Calculated properties

Task: estimate the rev-vdW-DF2 result for Mg in place of one Ir atom 4.6 Å below the stepped Ir(211) surface (remark: this method missed its lab check on pure metals).
Answer: substitution energy of Mg for Ir relative to bulk Mg and bulk Ir -0.51 eV

Task: estimate the r²SCAN+rVV10 result for the etch step (*N)2SiF2 + FNO(g) → (*N)SiF3 + *N(NO) (FNO breaking the Si-N back bond; once the site has reacted with 1 HF; the site also has a dative bond to *NH2) on beta-Si₃N₄ (0001) surface bearing 6.0 NH₂ and 6.0 NH per nm² (surface area of 1.50 nm² per cell) (remark: not checked against measurements; other bonds change too).
Answer: product energy relative to the isolated reactants, at the most favourable site found -0.90 eV

Task: estimate the HSE06 on r²SCAN+rVV10 geometries result for a free-standing (11-20) film of 3 cation layers cut from α (corundum, R-3c) Al2O3 (indexed on a 4.8 × 4.8 × 13.0 Å cell, bare) (remark: not checked against measurements; it may have no barrier to the lower form; only metastable; the k-mesh can miss a band edge).
Answer: electron affinity measured from the bulk E_C to the mean of the two surface vacuum levels 1.47 eV

Q: What does scalar-relativistic LDA give for an isolated pair of neutral Cd and Te atoms (lowest electronic state found, classical scattering by the repulsive part of the potential, by centre-of-mass energy) (remark: not checked against measurements)?
A: The cross section for momentum transfer at an energy of 100 eV is 5.37 Å², the cross section for momentum transfer at an energy of 300 eV is 3.56 Å², the cross section for momentum transfer at an energy of 1000 eV is 2.03 Å² and the cross section for momentum transfer at an energy of 3000 eV is 1.10 Å².